First-principles data

DFT-r2SCAN gives BaGe2O6Zn [#148] a second-order elastic constant C33 of 198.3 GPa, a second-order elastic constant C44 of 19.27 GPa, a Poisson's ratio (Voigt–Reuss–Hill average) of 0.313, an isotropic aggregate VP of 5.805 km/s, a transverse wave speed cT in a polycrystalline solid of 3.028 km/s and a Debye temperature from elastic constants of 416.9 K.

DFT-PBEsol predicts that Mn3S4Sc [#166] has an atomic volume of 16.3 A^3/atom.

DFT-r2SCAN predicts that K2O9Ti4 [#12] has an electron effective mass of 2.53 m_e.

DFT-HSE06 gives Ag3CdTi4Zr4 [#107] a formation energy from the elements of -0.05 eV per atom.

N12 gives HgZnSSe [Cm] (remark: doubtful: it includes the strain energy of another functional's geometry) a formation energy from the elements of -0.38 eV per atom.

BEEF-vdW gives PtPd2Te3Se3 [P3m1] a DOS near EF (about ±0.2 eV) of 0.423 states/eV per atom.

r²SCAN+rVV10 predicts that HfSnTe6Zr [#156] has an atomic volume of 31.8 A^3/atom.

BEEF-vdW gives Co2FePt4Ru2 [#8] (remark: doubtful: it includes the strain energy of another functional's geometry) a formation energy from the elements of 0.03 eV per atom.

DFT-r2SCAN gives Fe4MnPd4Pt3 [#47] (remark: not the ground state) a formation energy from the elements of -0.28 eV per atom.

DFT-PBEsol gives Al2B3N7Sc2 [#44] (remark: without LO-TO splitting) a maximum zone-center phonon frequency (no LO-TO splitting) of 983 cm^-1.

DFT-PBEsol predicts that cubic AlPt3 has a DOS near EF (about ±0.2 eV) of 0.657 states/eV per atom and a mean Fermi speed of 3.867 10⁵ m/s.

DFT-HSE06 gives RuZr4 [#166] a calculated band gap Eg of 0.00 eV.